{"formula": "KGdTe2", "sg": "R-3m", "case": "neutral missing K atom (V_K), 28-atom cell", "xc": "PBEsol", "mean outward shift of the defect site's first shell of neighbours [Å]": -0.006, "largest shift of a host atom [Å]": 0.087}
{"formula": "Co2NiAl", "sg": "I-4m2", "xc": "LDA", "energy of formation [eV per atom]": -0.30}
{"formula": "Ba2RuRhGe2", "sg": "P-4m2", "case": "Ni substituting for Rh, 1 in 4", "xc": "WC", "remark": "doubtful: it includes the strain energy of another functional's geometry", "substitution energy [eV]": 0.85}
{"formula": "L21 MnCo2Si", "case": "Ru substitutional on Co (Ru_Co), 1 in 16", "xc": "r2SCAN", "lattice constant a [Å]": 5.608, "mean distance from the doped site to its 8 nearest neighbours [Å]": 2.477, "change in volume per atom [%]": 1.294}
{"formula": "Fe3Ni2", "sg": "Pmna", "case": "(100) surface, 8.0 Å film", "xc": "BEEF-vdW", "density of states within about 0.2 eV of the Fermi level [states/eV per atom]": 1.032, "spin polarisation near the Fermi level [%]": -69.43, "largest spin moment on one atom [μB]": 2.780}
{"formula": "SrHg3", "sg": "P6_3/mmc", "xc": "r2SCAN", "lattice constant a [Å]": 7.017, "lattice constant c [Å]": 5.148, "density [g/cm³]": 10.43, "mean distance to the nearest neighbour [Å]": 3.232, "shortest distance between two atoms [Å]": 3.187, "expt.": "a = 6.906, c = 5.106 Å (Ni3Sn type)"}
{"formula": "Cr2GaC MAX phase", "sg": "P63/mmc", "case": "O substituting for C, 1 in 8", "xc": "PBEsol", "density of states within about 0.4 eV of the Fermi level [states/eV per atom]": 0.947, "spin polarisation near the Fermi level [%]": 1.05, "net spin moment of the cell [μB]": 0.320, "largest spin moment on one atom [μB]": 0.307}
{"formula": "Sr3SiO", "sg": "Imma", "case": "Sn substitutional on Si (Sn_Si), 1 in 8", "xc": "r2SCAN", "lattice constant a [Å]": 7.129, "lattice constant b [Å]": 10.10, "lattice constant c [Å]": 7.169, "mean distance from the doped site to its 12 nearest neighbours [Å]": 3.619, "change in volume per atom [%]": 0.852}
{"formula": "Co2PdNi", "sg": "P-6m2", "case": "neutral C in an interstitial position (C_i), 36-atom cell", "xc": "PBEsol", "density of states within about 0.4 eV of the Fermi level [states/eV per atom]": 1.136, "spin polarisation near the Fermi level [%]": -64.05, "largest spin moment on one atom [μB]": 1.826}
{"formula": "Hf3B2Bi", "sg": "P6_3/mmc", "xc": "r2SCAN", "remark": "doubtful", "density of states within about 0.4 eV of the Fermi level [states/eV per atom]": 0.374}
{"formula": "IrO2", "sg": "P42/mnm", "case": "Cr substituting for Ir, 1 in 8", "xc": "r2SCAN", "substitution energy [eV]": -3.84}
{"formula": "CuCNS", "sg": "P6_3mc", "case": "I substitutional on S (I_S), 1 in 8", "xc": "r2SCAN", "net spin moment of the cell [μB]": 1, "largest spin moment on one atom [μB]": 0.384}